Computed values

HSE06+D3 gives rhombohedral Ir1 Si1 Te3 in R-3, rhombohedral a ΔE_f of -0.30 eV per atom. Boltzmann equation in PET-MAD, on a structure that the potential relaxed and DFT didn't predicts that MgCdZnP2 in I41/acd (temperature: 300) has an average κ_L at 300 K (MLIP, BTE) of 0.70 W/m·K, a κ_ph at 300 K along the most thermally conductive direction, from the BTE using a machine learning potential (MLP) of 0.75 W/m·K, a Boltzmann-transport lattice thermal conductivity κ_l along the poorest-conducting direction at 300 K from a machine-learned force field of 0.61 W/m·K, a lattice thermal conductivity anisotropy ratio κ_max/κ_min at 300 K (BTE, machine-learned potential) of 1.23, an orientation-averaged phonon thermal conductivity at 300 K excluding phonon-isotope scattering (BTE with MLIP force constants) of 0.70 W/m·K and a MLIP-predicted mean relative line width of the phonon modes at 300 K from the Peierls-Boltzmann equation of 3.80 %. DFT-r2SCAN predicts that TiW6Re3 in P4/mmm has a theoretical density of 18.30 g/cc, an E_compound − E_competing phases of 32 meV atom⁻¹, an atomization energy per atom of 7.64 eV per atom and a DOS at the Fermi level of 0.43 per eV per atom. r2SCAN+U predicts that orthorhombic Ca1 Ni2 O6 Pd1 in Cmmm, orthorhombic has a net magnetic moment μ of 0.00 Bohr magnetons per atom. r2SCAN+rVV10 predicts that hexagonal K1 P1 Zn1 in P6₃/mmc, hexagonal has a theoretical density of 3.16 g/cc, an E_compound − E_competing phases of -103 meV atom⁻¹ and an atomization energy per atom of 2.63 eV per atom. Boltzmann equation in r2SCAN+rVV10 gives orthorhombic ordered Mg₀.₂₅Cd₀.₇₅Sb₂ in C222, orthorhombic (temperature: 300) a direction-averaged lattice contribution to the thermal conductivity at 300 K from Boltzmann transport theory at the r2SCAN level of 1.45 W/m·K, a worst-direction phonon thermal conductivity k_ph at 300 K (Boltzmann transport, r2SCAN) of 1.15 W/m·K, a max-to-min anisotropy ratio of the phonon thermal conductivity at 300 K from r²SCAN BTE calculations of 1.65, a mean fractional phonon linewidth at T = 300 K from r²SCAN Boltzmann transport calculations of 2.30 % and a wave-like tunneling fraction of the lattice thermal conductivity at 300 K from the Boltzmann transport equation with r2SCAN of 7.00 %. DFT-r2SCAN gives an orthorhombic Al4 Pt3 Si4(051) slab in Ibam, orthorhombic a surface energy σ of 1.13 J m⁻². DFT-r2SCAN predicts that rhombohedral B1 O12 Pb7 Rb7 in R3, rhombohedral has an incompressibility of 20 GPa.